First-principles data

1. gas-phase ligand exchange between Si(CH<sub>3</sub>)<sub>4</sub> and Zn(C<sub>2</sub>H<sub>5</sub>)<sub>2</sub> to form Si(CH<sub>2</sub>CH<sub>3</sub>)(CH<sub>3</sub>)<sub>3</sub> and Zn(C<sub>2</sub>H<sub>5</sub>)(CH<sub>3</sub>): transition-state theory with Eckart tunneling on r2SCAN-D4//ωB97X-D3(BJ) (remark: not checked against measurements) log10(k<sub>∞</sub>/cm³ molecule⁻¹ s⁻¹) at 100 °C -43.5, log10(k<sub>∞</sub>/cm³ molecule⁻¹ s⁻¹) at 200 °C -37.6, log10(k<sub>∞</sub>/cm³ molecule⁻¹ s⁻¹) at 300 °C -33.8, log10(k<sub>∞</sub>/cm³ molecule⁻¹ s⁻¹) at 400 °C -31.0
2. reaction GeCl<sub>4</sub>(g) + SiH<sub>4</sub>(g) → GeCl<sub>3</sub>SiH<sub>3</sub>(g) + HCl(g): transition-state theory with Eckart tunneling on PBE0-D3(BJ)//ωB97X-D3(BJ) (remark: not checked against measurements) log10(k<sub>∞</sub>/cm³ molecule⁻¹ s⁻¹) at 100 °C -42.6, log10(k<sub>∞</sub>/cm³ molecule⁻¹ s⁻¹) at 200 °C -36.2, log10(k<sub>∞</sub>/cm³ molecule⁻¹ s⁻¹) at 300 °C -32.0, log10(k<sub>∞</sub>/cm³ molecule⁻¹ s⁻¹) at 400 °C -29.0
3. gas-phase ligand exchange between GeH<sub>4</sub> and SiH<sub>3</sub>N(CH<sub>3</sub>)<sub>2</sub> to form GeH<sub>3</sub>N(CH<sub>3</sub>)<sub>2</sub> and SiH<sub>4</sub>: transition-state theory with Eckart tunneling on r2SCAN-D4//ωB97X-D3(BJ) (remark: not checked against measurements) log10(k<sub>∞</sub>/cm³ molecule⁻¹ s⁻¹) at 100 °C -32.7, log10(k<sub>∞</sub>/cm³ molecule⁻¹ s⁻¹) at 200 °C -28.7, log10(k<sub>∞</sub>/cm³ molecule⁻¹ s⁻¹) at 300 °C -26.1, log10(k<sub>∞</sub>/cm³ molecule⁻¹ s⁻¹) at 400 °C -24.2
4. gas-phase abstraction Ti(N(CH3)2)4 + CH3 → Ti(CH3NCH2)(N(CH3)2)3 + CH4: transition-state theory with Eckart tunneling on ωB97M-V//ωB97X-D3(BJ) (remark: not checked against measurements) log10(k<sub>∞</sub>/cm³ molecule⁻¹ s⁻¹) at 100 °C -16.9, log10(k<sub>∞</sub>/cm³ molecule⁻¹ s⁻¹) at 200 °C -16.1, log10(k<sub>∞</sub>/cm³ molecule⁻¹ s⁻¹) at 300 °C -15.5, log10(k<sub>∞</sub>/cm³ molecule⁻¹ s⁻¹) at 400 °C -15.0
5. gas-phase reaction Ru(C2H5)Cp(CO)2 + SiH(OSiH3)3 → Ru(Si(OSiH3)3)Cp(CO)2 + C2H6, second reactant: a molecular model of a hydride; surface modeled: silica: transition-state theory with Eckart tunneling on PBE0-D3(BJ)//ωB97X-D3(BJ) (remark: not checked against measurements; part of the path wasn't followed, so the barrier may be higher; a far lower saddle may exist) log10(k<sub>∞</sub>/cm³ molecule⁻¹ s⁻¹) at 100 °C -30.2, log10(k<sub>∞</sub>/cm³ molecule⁻¹ s⁻¹) at 200 °C -27.2, log10(k<sub>∞</sub>/cm³ molecule⁻¹ s⁻¹) at 300 °C -25.2, log10(k<sub>∞</sub>/cm³ molecule⁻¹ s⁻¹) at 400 °C -23.7
6. gas-phase protolysis Ir(EtCp)(cod) + CH3OH → Ir(CH3O)(cod) + EtCpH, EtCpH: 1-ethylcyclopentadiene, cod: 1,5-cyclooctadiene: transition-state theory with Eckart tunneling on PW6B95-D3(BJ)//ωB97X-D3(BJ) (remark: the same calculation in ωB97M-V missed its lab check on rates; in ωB97M-V at 300 °C it's limited by the products' separation, so only an upper bound; part of the path wasn't followed, so the barrier may be higher) log10(k<sub>∞</sub>/cm³ molecule⁻¹ s⁻¹) at 100 °C -34.3, log10(k<sub>∞</sub>/cm³ molecule⁻¹ s⁻¹) at 200 °C -28.6, log10(k<sub>∞</sub>/cm³ molecule⁻¹ s⁻¹) at 300 °C -25.5, log10(k<sub>∞</sub>/cm³ molecule⁻¹ s⁻¹) at 400 °C -23.8
7. the gas-phase protolysis Ni(CH2CHCH2)Cp + N2H4 → Ni(CH2CHCH2)(NH2NH) + CpH: transition-state theory with Eckart tunneling on PW6B95-D3(BJ)//ωB97X-D3(BJ) (remark: the same calculation in ωB97M-V missed its lab check on rates) log10(k<sub>∞</sub>/cm³ molecule⁻¹ s⁻¹) at 100 °C -30.3, log10(k<sub>∞</sub>/cm³ molecule⁻¹ s⁻¹) at 200 °C -26.9, log10(k<sub>∞</sub>/cm³ molecule⁻¹ s⁻¹) at 300 °C -24.7, log10(k<sub>∞</sub>/cm³ molecule⁻¹ s⁻¹) at 400 °C -23.1
8. addition MoO<sub>2</sub>Br<sub>2</sub>(g) + HI(g) → MoO(OH)Br<sub>2</sub>I(g): transition-state theory with Eckart tunneling on CCSD(T)//ωB97X-D3(BJ) (remark: not checked against measurements; part of the path wasn't followed, so the barrier may be higher; may be far slower at low pressure; its basis overbinds saddles with such heavy atoms, so the barrier is probably too low) log10(k<sub>∞</sub>/cm³ molecule⁻¹ s⁻¹) at 100 °C -23.0, log10(k<sub>∞</sub>/cm³ molecule⁻¹ s⁻¹) at 200 °C -21.1, log10(k<sub>∞</sub>/cm³ molecule⁻¹ s⁻¹) at 300 °C -19.8, log10(k<sub>∞</sub>/cm³ molecule⁻¹ s⁻¹) at 400 °C -18.9
9. gas-phase oxidative-addition reaction [Rh(acac)(CO)] + CH<sub>3</sub>CH<sub>2</sub>I → [Rh(C<sub>2</sub>H<sub>5</sub>)(acac)I(CO)], acac: acetylacetonate: transition-state theory with Eckart tunneling on PW6B95-D3(BJ)//ωB97X-D3(BJ) (remark: the same calculation in ωB97M-V missed its lab check on rates; overstated, as the saddle lies below the reactants; may be far slower at low pressure; backside and radical paths weren't searched) log10(k<sub>∞</sub>/cm³ molecule⁻¹ s⁻¹) at 100 °C -10.9, log10(k<sub>∞</sub>/cm³ molecule⁻¹ s⁻¹) at 200 °C -11.9, log10(k<sub>∞</sub>/cm³ molecule⁻¹ s⁻¹) at 300 °C -12.5, log10(k<sub>∞</sub>/cm³ molecule⁻¹ s⁻¹) at 400 °C -12.9
10. formation of WH(OH)(CO)<sub>5</sub> from W(CO)<sub>5</sub> and H<sub>2</sub>O by gas-phase oxidative addition: transition-state theory with Eckart tunneling on CCSD(T)//ωB97X-D3(BJ) (remark: the same calculation in ωB97M-V missed its lab check on rates; may be far slower at low pressure; its basis overbinds saddles with such heavy atoms, so the barrier is probably too low) log10(k<sub>∞</sub>/cm³ molecule⁻¹ s⁻¹) at 100 °C -23.7, log10(k<sub>∞</sub>/cm³ molecule⁻¹ s⁻¹) at 200 °C -21.4, log10(k<sub>∞</sub>/cm³ molecule⁻¹ s⁻¹) at 300 °C -19.8, log10(k<sub>∞</sub>/cm³ molecule⁻¹ s⁻¹) at 400 °C -18.7
11. gas-phase reaction Si(CH3)3(N(CH3)2) + SiF(OH)(OSiH3)2 → Si(CH3)3(OSiF(OSiH3)2) + HN(CH3)2, second reactant: a molecular model of a silanol beside a fluoride; surface modeled: silica: transition-state theory with Eckart tunneling on PW6B95-D3(BJ)//ωB97X-D3(BJ) (remark: not checked against measurements) log10(k<sub>∞</sub>/cm³ molecule⁻¹ s⁻¹) at 100 °C -20.7, log10(k<sub>∞</sub>/cm³ molecule⁻¹ s⁻¹) at 200 °C -20.1, log10(k<sub>∞</sub>/cm³ molecule⁻¹ s⁻¹) at 300 °C -19.7, log10(k<sub>∞</sub>/cm³ molecule⁻¹ s⁻¹) at 400 °C -19.4
12. the gas-phase protolysis BBr3 + HCOOH → BBr2OCHO + HBr: transition-state theory with Eckart tunneling on CCSD(T)//ωB97X-D3(BJ) (remark: the same calculation in ωB97M-V missed its lab check on rates; overstated, as the saddle lies below the reactants; its basis overbinds saddles with such heavy atoms, so the barrier is probably too low) log10(k<sub>∞</sub>/cm³ molecule⁻¹ s⁻¹) at 100 °C -13.8, log10(k<sub>∞</sub>/cm³ molecule⁻¹ s⁻¹) at 200 °C -14.0, log10(k<sub>∞</sub>/cm³ molecule⁻¹ s⁻¹) at 300 °C -14.0, log10(k<sub>∞</sub>/cm³ molecule⁻¹ s⁻¹) at 400 °C -14.0
13. gas-phase reaction SiCl3(CH2CH2CH3) + Si(OH)(CH3)(OSiH3)2 → Si(CH3)(OSiH3)2(OSiCl2(CH2CH2CH3)) + HCl, second reactant: a molecular model of a silanol beside a methyl; surface modeled: a low-k organosilicate: transition-state theory with Eckart tunneling on ωB97M-V//ωB97X-D3(BJ) (remark: not checked against measurements; part of the path wasn't followed, so the barrier may be higher) log10(k<sub>∞</sub>/cm³ molecule⁻¹ s⁻¹) at 100 °C -24.4, log10(k<sub>∞</sub>/cm³ molecule⁻¹ s⁻¹) at 200 °C -23.0, log10(k<sub>∞</sub>/cm³ molecule⁻¹ s⁻¹) at 300 °C -22.0, log10(k<sub>∞</sub>/cm³ molecule⁻¹ s⁻¹) at 400 °C -21.4
14. gas-phase abstraction pathway from Zn(CH<sub>3</sub>)<sub>2</sub> + OH to Zn(CH<sub>2</sub>)(CH<sub>3</sub>) + H<sub>2</sub>O: transition-state theory with Eckart tunneling on PBE0-D3(BJ)//ωB97X-D3(BJ) (remark: overstated, as the saddle lies below the reactants) log10(k<sub>∞</sub>/cm³ molecule⁻¹ s⁻¹) at 100 °C -9.4, log10(k<sub>∞</sub>/cm³ molecule⁻¹ s⁻¹) at 200 °C -9.7, log10(k<sub>∞</sub>/cm³ molecule⁻¹ s⁻¹) at 300 °C -10.0, log10(k<sub>∞</sub>/cm³ molecule⁻¹ s⁻¹) at 400 °C -10.1
15. gas-phase ligand exchange Rh(acac)(cod) + Al(CH3)3 → Rh(CH3)(cod) + Al(acac)(CH3)2, acac: acetylacetonate, cod: 1,5-cyclooctadiene: transition-state theory with Eckart tunneling on ωB97M-V//ωB97X-D3(BJ) (remark: not checked against measurements; in ωB97M-V at 300 °C it's limited by collisions, so only an upper bound; one step's saddle wasn't found in DFT; overstated, as the saddle lies below the reactants) log10(k<sub>∞</sub>/cm³ molecule⁻¹ s⁻¹) at 100 °C -9.5, log10(k<sub>∞</sub>/cm³ molecule⁻¹ s⁻¹) at 200 °C -9.5, log10(k<sub>∞</sub>/cm³ molecule⁻¹ s⁻¹) at 300 °C -9.7, log10(k<sub>∞</sub>/cm³ molecule⁻¹ s⁻¹) at 400 °C -10.4
16. gas-phase ligand exchange Ti(N(CH3)2)4 + SiH2Cl2 → Ti(N(CH3)2)3Cl + SiH2ClN(CH3)2: transition-state theory with Eckart tunneling on ωB97M-V//ωB97X-D3(BJ) (remark: not checked against measurements; overstated, as the saddle lies below the reactants) log10(k<sub>∞</sub>/cm³ molecule⁻¹ s⁻¹) at 100 °C -17.4, log10(k<sub>∞</sub>/cm³ molecule⁻¹ s⁻¹) at 200 °C -17.3, log10(k<sub>∞</sub>/cm³ molecule⁻¹ s⁻¹) at 300 °C -17.2, log10(k<sub>∞</sub>/cm³ molecule⁻¹ s⁻¹) at 400 °C -17.0
17. ligand exchange between TaBr<sub>5</sub> and SiH<sub>3</sub>N(CH<sub>3</sub>)<sub>2</sub> to give Ta(N(CH<sub>3</sub>)<sub>2</sub>)Br<sub>4</sub> and SiH<sub>3</sub>Br in the gas phase: transition-state theory with Eckart tunneling on PBE0-D3(BJ)//ωB97X-D3(BJ) (remark: not checked against measurements) log10(k<sub>∞</sub>/cm³ molecule⁻¹ s⁻¹) at 100 °C -19.6, log10(k<sub>∞</sub>/cm³ molecule⁻¹ s⁻¹) at 200 °C -19.0, log10(k<sub>∞</sub>/cm³ molecule⁻¹ s⁻¹) at 300 °C -18.5, log10(k<sub>∞</sub>/cm³ molecule⁻¹ s⁻¹) at 400 °C -18.1
18. gas-phase oxidative-addition reaction [Ir(acac)(CO)<sub>2</sub>] + SiH<sub>2</sub>Cl<sub>2</sub> → [Ir(SiH<sub>2</sub>Cl)(acac)Cl(CO)<sub>2</sub>], acac: acetylacetonate: transition-state theory with Eckart tunneling on PW6B95-D3(BJ)//ωB97X-D3(BJ) (remark: the same calculation in ωB97M-V missed its lab check on rates; part of the path wasn't followed, so the barrier may be higher; may be far slower at low pressure) log10(k<sub>∞</sub>/cm³ molecule⁻¹ s⁻¹) at 100 °C -26.8, log10(k<sub>∞</sub>/cm³ molecule⁻¹ s⁻¹) at 200 °C -24.4, log10(k<sub>∞</sub>/cm³ molecule⁻¹ s⁻¹) at 300 °C -22.8, log10(k<sub>∞</sub>/cm³ molecule⁻¹ s⁻¹) at 400 °C -21.6
19. gas-phase proton-transfer reaction Zn(CH<sub>3</sub>)<sub>2</sub> + CH<sub>3</sub>OH → Zn(CH<sub>3</sub>O)(CH<sub>3</sub>) + CH<sub>4</sub>: transition-state theory with Eckart tunneling on PBE0-D3(BJ)//ωB97X-D3(BJ) (remark: the same calculation in ωB97M-V missed its lab check on rates) log10(k<sub>∞</sub>/cm³ molecule⁻¹ s⁻¹) at 100 °C -21.0, log10(k<sub>∞</sub>/cm³ molecule⁻¹ s⁻¹) at 200 °C -19.4, log10(k<sub>∞</sub>/cm³ molecule⁻¹ s⁻¹) at 300 °C -18.3, log10(k<sub>∞</sub>/cm³ molecule⁻¹ s⁻¹) at 400 °C -17.5
20. the gas-phase addition MoO2Cl2 + BH3 → MoH(O)(BH2O)Cl2: transition-state theory with Eckart tunneling on ωB97M-V//ωB97X-D3(BJ) (remark: not checked against measurements; in ωB97M-V at 300 °C it's limited by collisions, so only an upper bound; overstated, as the saddle lies below the reactants; may be far slower at low pressure) log10(k<sub>∞</sub>/cm³ molecule⁻¹ s⁻¹) at 100 °C -9.2, log10(k<sub>∞</sub>/cm³ molecule⁻¹ s⁻¹) at 200 °C -9.2, log10(k<sub>∞</sub>/cm³ molecule⁻¹ s⁻¹) at 300 °C -9.2, log10(k<sub>∞</sub>/cm³ molecule⁻¹ s⁻¹) at 400 °C -9.4
21. gas-phase protolysis CoCp2 + HCl → CoCpCl + CpH: transition-state theory with Eckart tunneling on PBE0-D3(BJ)//ωB97X-D3(BJ) (remark: the same calculation in ωB97M-V missed its lab check on rates; a lower saddle may exist; needs a change of spin, so may be far slower; a path in another spin may be far faster) log10 of the high-pressure limiting rate coefficient in cm³ molecule⁻¹ s⁻¹ for the doublet channel at 100 °C -26.7, log10 of the high-pressure limiting rate coefficient in cm³ molecule⁻¹ s⁻¹ for the doublet channel at 200 °C -23.8, log10 of the high-pressure limiting rate coefficient in cm³ molecule⁻¹ s⁻¹ for the doublet channel at 300 °C -21.9, log10 of the high-pressure limiting rate coefficient in cm³ molecule⁻¹ s⁻¹ for the doublet channel at 400 °C -20.6
22. homogeneous gas-phase protolytic reaction between PtCl2(CO)2 and HCOOH producing Pt(HCOO)Cl(CO)2 and HCl: transition-state theory with Eckart tunneling on PBE0-D3(BJ)//ωB97X-D3(BJ) (remark: the same calculation in ωB97M-V missed its lab check on rates) log10(k<sub>∞</sub>/cm³ molecule⁻¹ s⁻¹) at 100 °C -20.4, log10(k<sub>∞</sub>/cm³ molecule⁻¹ s⁻¹) at 200 °C -19.3, log10(k<sub>∞</sub>/cm³ molecule⁻¹ s⁻¹) at 300 °C -18.5, log10(k<sub>∞</sub>/cm³ molecule⁻¹ s⁻¹) at 400 °C -17.9
23. gas-phase reaction Si(CH3)3(N(CH3)2) + Si(NH2)4 → Si(CH3)3(NHSi(NH2)3) + HN(CH3)2, second reactant: a molecular model of an amino group; surface modeled: silicon nitride: transition-state theory with Eckart tunneling on ωB97M-V//ωB97X-D3(BJ) (remark: not checked against measurements) log10(k<sub>∞</sub>/cm³ molecule⁻¹ s⁻¹) at 100 °C -34.2, log10(k<sub>∞</sub>/cm³ molecule⁻¹ s⁻¹) at 200 °C -30.4, log10(k<sub>∞</sub>/cm³ molecule⁻¹ s⁻¹) at 300 °C -27.9, log10(k<sub>∞</sub>/cm³ molecule⁻¹ s⁻¹) at 400 °C -26.1
24. gas-phase proton-transfer reaction SiHCl<sub>3</sub> + CH<sub>3</sub>CH(CH<sub>3</sub>)OH → SiCl<sub>3</sub>OCH(CH<sub>3</sub>)<sub>2</sub> + H<sub>2</sub>: transition-state theory with Eckart tunneling on PBE0-D3(BJ)//ωB97X-D3(BJ) (remark: the same calculation in ωB97M-V missed its lab check on rates) log10(k<sub>∞</sub>/cm³ molecule⁻¹ s⁻¹) at 100 °C -29.0, log10(k<sub>∞</sub>/cm³ molecule⁻¹ s⁻¹) at 200 °C -26.3, log10(k<sub>∞</sub>/cm³ molecule⁻¹ s⁻¹) at 300 °C -24.4, log10(k<sub>∞</sub>/cm³ molecule⁻¹ s⁻¹) at 400 °C -23.1